{"compound": "Au2Ga2Sn", "space_group": "P63/mmc", "system": "(0001) surface, 19.1 Å film", "method": "HISS", "remark": "doubtful", "work function Φ [eV]": 4.1}
{"compound": "ordered P2Se1.5S1.5", "space_group": "P21", "method": "HSE06+D3", "mixing enthalpy with respect to P21/c P2S3 and P21/c P2Se3 [meV/atom]": 3.266}
{"compound": "AsSc4Te4 (010) surface", "space_group": "C2/m", "system": "8.0 Å thick layer", "method": "r2SCAN meta-GGA", "density of states N(E) averaged over approximately E_F ± 0.2 eV [states/eV per atom]": 0.503}
{"compound": "F8Fe2Hf", "space_group": "I-42m", "method": "HISS", "calculated band-gap energy [eV]": 5.7}
{"compound": "TiMoAl4", "space_group": "I-4m2", "system": "neutral Mo vacancy, 48-atom cell", "method": "r2SCAN meta-GGA", "remark": "doubtful: the cells may differ in a second way, such as a distortion that only some of them made, so their differences needn't come from the stated change", "greatest distance moved by any host atom [Å]": 0.134}
{"compound": "LiO8", "space_group": "P-1", "system": "Ca substituting for Li, 1 in 4", "method": "rVV10", "remark": "doubtful: a missing or small moment may come from starting with too little spin, or none", "ΔE_sub [eV]": -2.3}
{"compound": "PtRu2W", "space_group": "Cmcm", "method": "MACE-MPA-0 (machine-learned potential)", "bulk modulus B [GPa]": 349}
{"compound": "B4CoFe3", "space_group": "Cm", "method": "GGA-PBEsol", "remark": "doubtful", "unit-cell edge length a [Å]": 5.509}
{"compound": "GeInS3", "space_group": "P-31m", "system": "2D sheet, 1 layer thick", "method": "HSE06+D3", "valence band maximum below the vacuum level [eV]": 6.9}
{"compound": "LaAlGe (lanthanum aluminum germanide)", "space_group": "P63/mmc", "method": "HSE06 hybrid DFT", "density of states N(E) averaged over approximately E_F ± 0.4 eV [states/eV per atom]": 0.302}
{"compound": "CrIrGa2", "space_group": "Fm-3m", "system": "(110) surface, 6.4 Å film", "method": "r2SCAN meta-GGA", "density of states N(E) averaged over approximately E_F ± 0.2 eV [states/eV per atom]": 0.463, "spin polarization around the Fermi energy [%]": 1.27, "largest local magnetic moment (spin contribution) [μB]": 3.653}
{"compound": "AgAlCdTe3", "space_group": "Cm", "system": "tin incorporated on the aluminum sublattice, 1 of 6 replaced", "method": "HSE06+SOC", "remark": "doubtful: the cells may be in different spin or electronic states, so their differences needn't come from the stated change", "calculated maximum gap around the Fermi energy [eV]": 0.289}
{"compound": "Ag3AsS4 (silver tetrathioarsenate)", "space_group": "Pmn21", "method": "DFT-LDA", "average electron effective mass [mₑ]": 0.11}
{"compound": "ordered Cd0.875Hg0.125Se", "space_group": "P3m1", "method": "HSE03", "calculated maximum gap around the Fermi energy [eV]": 0.936, "calculated energy gap between occupied and unoccupied states [eV]": 0.936}
{"compound": "SrLaPt2P2", "space_group": "P-3m1", "system": "(11-20) surface, 8.3 Å film", "method": "MS-B86bl", "density of states N(E) averaged over approximately E_F ± 0.2 eV [states/eV per atom]": 0.593}
{"compound": "GaLa2Ni2 (110) surface", "space_group": "Cmmm", "system": "11.3 Å thick layer", "method": "r2SCAN-L", "density of states N(E) averaged over approximately E_F ± 0.2 eV [states/eV per atom]": 0.751}
{"compound": "AgFr3K2Sb2", "space_group": "R-3m", "method": "CAM-B3LYP", "calculated band-gap energy [eV]": 3.5}
{"compound": "PdSc2Zn6 (110) surface", "space_group": "C2/m", "system": "9.5 Å thick layer", "method": "BLYP", "remark": "doubtful: it includes the strain energy of another functional's geometry", "γ_surf [J/m²]": 0.7}
{"compound": "BaCuLaS2Se", "space_group": "Cmcm", "system": "phosphorus incorporated on the selenium sublattice, 1 of 6 replaced", "method": "HSE06 hybrid DFT", "remark": "doubtful: a hybrid seldom loses a moment, so this one has probably kept a false state from its start", "calculated maximum gap around the Fermi energy [eV]": 1.728, "calculated energy gap between occupied and unoccupied states [eV]": 0.000, "net spin magnetic moment per cell [μB]": 0.000, "largest local magnetic moment (spin contribution) [μB]": 0.000}
{"compound": "In2NNi6", "space_group": "Fm-3m", "method": "r2SCAN meta-GGA", "V/N [A^3/atom]": 12}
{"compound": "Mg2SnGeN4", "space_group": "Pmn21", "system": "Cu substituting for Mg, 1 in 8", "method": "GGA-PBEsol", "net spin magnetic moment per cell [μB]": 1, "largest local magnetic moment (spin contribution) [μB]": 0.435}
{"compound": "MoTa3W3", "space_group": "Cm", "system": "neutral vacant tantalum site (site 3 of 3), 28-site supercell, all Δμ = 0 relative to the elemental phases", "method": "LAK", "remark": "doubtful: it includes the strain energy of another functional's geometry", "E_form [eV]": 3.5}
{"compound": "As2CdSr2", "space_group": "Cmc21", "system": "tin incorporated on the arsenic sublattice (6-fold site), 1 of 12 replaced", "method": "PBE0", "calculated energy gap between occupied and unoccupied states [eV]": 0.958, "net spin magnetic moment per cell [μB]": 1, "largest local magnetic moment (spin contribution) [μB]": 0.285}
{"compound": "Cs2CaCl2I2", "space_group": "I4/mmm", "system": "(100) surface, 5.4 Å film", "method": "HSE06 hybrid DFT", "average distance from each atom to its closest neighbor [Å]": 3.046, "vertical distance between the film's topmost and bottommost nuclei [Å]": 2.999, "shortest interatomic distance [Å]": 2.634}